## InAlSe2S (space group R3m)
at 0 K, r²SCAN results
largest clamped Pockels coefficient r: 8.14 pm/V
largest clamped n³r: 104.9 pm/V
largest clamped n³r over the permittivity along the field: 15.35 pm/V